Ge7Si3 in R3m, Mn substituting for Si (site 2 of 3), 11.1% Mn by GGA-PBE (remark: doubtful: the moment doesn't fit the electron count, so bands are partly filled on this k-mesh) → net μ_spin per cell 3.444 Bohr magnetons, highest spin moment of any atom 3.231 Bohr magnetons
silica in C2, F substituting for O (site 5 of 5), 1 in 24 by WC → net μ_spin per cell 1 Bohr magnetons, highest spin moment of any atom 0.286 Bohr magnetons
ilmenite-type lithium niobate, F substituting for O, 1 in 24 by r2SCAN+D3(BJ) → net μ_spin per cell 1 Bohr magnetons, highest spin moment of any atom 0.199 Bohr magnetons
PbCa3F8 in Pm-3m, S substituting for F, 1 in 16 by GGA-PBE → net μ_spin per cell 0.999 Bohr magnetons, highest spin moment of any atom 0.332 Bohr magnetons
boron antimonide in F-43m, neutral missing Sb atom, 32-atom cell by r²SCAN → net μ_spin per cell 1 Bohr magnetons, highest spin moment of any atom 0.128 Bohr magnetons
Ti5SiN8 in I-4, neutral interstitial H atom, 28-atom cell by LAK (remark: doubtful) → net μ_spin per cell 0.432 Bohr magnetons, highest spin moment of any atom 0.072 Bohr magnetons
Mg2SSe in I-4m2, P substituting for S, 1 in 8 by revPBE (remark: doubtful) → net μ_spin per cell 0.333 Bohr magnetons, highest spin moment of any atom 0.197 Bohr magnetons
O3-type NaCrS2 in R-3m, neutral S vacancy, 28-atom cell by r2SCAN+rVV10 → net μ_spin per cell 21 Bohr magnetons, highest spin moment of any atom 2.829 Bohr magnetons
TiZrHf2S8 in P2/m, neutral missing Hf atom (site 2 of 2), 24-atom cell by PBE+D3(BJ) (remark: doubtful: the moment doesn't fit the electron count, so bands are partly filled on this k-mesh) → net μ_spin per cell 2.468 Bohr magnetons, highest spin moment of any atom 0.255 Bohr magnetons
hexagonal Na3Bi in P63/mmc, neutral Na vacancy (9-fold site), 24-atom cell by HSEsol (remark: doubtful) → net μ_spin per cell 0.000 Bohr magnetons, highest spin moment of any atom 0.000 Bohr magnetons
CoNa3O3 in I-43m, Sn substituting for Co, 1 in 4 by GGA-PBE → net μ_spin per cell 13 Bohr magnetons, highest spin moment of any atom 2.682 Bohr magnetons
Al2GaInSe6 in P1, Ti substituting for Al (site 1 of 2), 16.7% Ti by PBE0 → net μ_spin per cell 1 Bohr magnetons, highest spin moment of any atom 0.874 Bohr magnetons
yttrium orthovanadate in I41/amd, neutral interstitial H atom, 36-atom cell by GGA-PBEsol → net μ_spin per cell 0.927 Bohr magnetons, highest spin moment of any atom 0.622 Bohr magnetons
ReNCl4 in I4, O substituting for N, 1 in 4 by rev-vdW-DF2 (remark: doubtful: the moment doesn't fit the electron count, so bands are partly filled on this k-mesh) → net μ_spin per cell 0.804 Bohr magnetons, highest spin moment of any atom 0.502 Bohr magnetons
CdZn2Mg3O6 in P31m, Cu substituting for Zn, 1 in 6 by GGA-PBEsol → net μ_spin per cell 1 Bohr magnetons, highest spin moment of any atom 0.568 Bohr magnetons
Cd2AsCl in P3m1, Cu substituting for Cd (3-fold site), under -1.2% of biaxial strain in the (0001) plane (on the ordered crystal's own axes), 5.56% Cu by GGA-PBE (remark: doubtful) → net μ_spin per cell 0.234 Bohr magnetons, highest spin moment of any atom 0.040 Bohr magnetons
Al2Zn3S6 in R3, As substituting for S (site 3 of 4), 1 in 18 by WC → net μ_spin per cell 1 Bohr magnetons, highest spin moment of any atom 0.276 Bohr magnetons
cubic cadmium fluoride, neutral missing Cd atom, 24-atom cell by GGA-PBE → net μ_spin per cell 2 Bohr magnetons, highest spin moment of any atom 0.150 Bohr magnetons
MgZnO2 in Pmn21, neutral Mg vacancy, under +0.8% of biaxial strain in the (001) plane ({0001} on the underlying hexagonal axes), 32-atom cell by GGA-PBEsol → net μ_spin per cell 1.999 Bohr magnetons, highest spin moment of any atom 0.298 Bohr magnetons
TaNbO5 in Pm, Mo substituting for Nb, 1 in 4 by GGA-PBE (remark: doubtful: the moment doesn't fit the electron count, so bands are partly filled on this k-mesh) → net μ_spin per cell 0.778 Bohr magnetons, highest spin moment of any atom 0.602 Bohr magnetons
Al3Ga2InN6 in P3m1, neutral missing Ga atom (site 1 of 2), 36-atom cell by GGA-PBEsol (remark: doubtful: the moment doesn't fit the electron count, so bands are partly filled on this k-mesh) → net μ_spin per cell 2.36 Bohr magnetons, highest spin moment of any atom 0.500 Bohr magnetons
B-Ta2O5 in C2/c, neutral O vacancy (site 2 of 3), 28-atom cell by GGA-PBEsol (remark: doubtful) → net μ_spin per cell 0.286 Bohr magnetons, highest spin moment of any atom 0.076 Bohr magnetons
In2GaN3 in C2/m, neutral Ga vacancy, under +2.25% of biaxial strain in the (10-10) plane ({211} on the underlying cubic axes), 24-atom cell by LDA (remark: doubtful) → net μ_spin per cell 0.383 Bohr magnetons, highest spin moment of any atom 0.046 Bohr magnetons
YGa2N3 in P3m1, neutral Y vacancy, 24-atom cell by r²SCAN → net μ_spin per cell 1 Bohr magnetons, highest spin moment of any atom 0.209 Bohr magnetons
Sr3Ba3P4O16 in C2/m, Cl substituting for O (site 1 of 6), 1 in 16 by LDA → net μ_spin per cell 1 Bohr magnetons, highest spin moment of any atom 0.470 Bohr magnetons
AlGaSc2N4 in I-4, Pb substituting for Sc (site 2 of 2), 10% Pb by GGA-PBEsol → net μ_spin per cell 0.925 Bohr magnetons, highest spin moment of any atom 0.126 Bohr magnetons
manganese aluminate spinel in Fd-3m, neutral missing Al atom, 28-atom cell by r²SCAN (remark: doubtful) → net μ_spin per cell 0.000 Bohr magnetons, highest spin moment of any atom 3.458 Bohr magnetons
MgCdBr2I2 in Pmm2, Te substituting for Br (next to 2 Cd), 12.5% Te by PBE+D3(BJ) → net μ_spin per cell 1.003 Bohr magnetons, highest spin moment of any atom 0.423 Bohr magnetons
ZrHf3O8 in P1, neutral missing Hf atom (site 1 of 3), 24-atom cell by GGA-PBE (remark: doubtful) → net μ_spin per cell 4 Bohr magnetons, highest spin moment of any atom 0.725 Bohr magnetons
Bi2MnTe4, neutral Mn antisite on the Bi site in a sheet, 28-atom cell by GGA-PBEsol → net μ_spin per cell 24 Bohr magnetons, highest spin moment of any atom 4.054 Bohr magnetons
AlGaInAs3 in P3m1, neutral missing As atom (next to 3 Al and 1 In), 24-atom cell by GGA-PBEsol (remark: doubtful: the moment doesn't fit the electron count, so bands are partly filled on this k-mesh) → net μ_spin per cell 0.562 Bohr magnetons, highest spin moment of any atom 0.031 Bohr magnetons
zirconium nitride bromide, C substituting for N in a sheet, 1 in 8 by LDA (remark: doubtful) → net μ_spin per cell 0.107 Bohr magnetons, highest spin moment of any atom 0.023 Bohr magnetons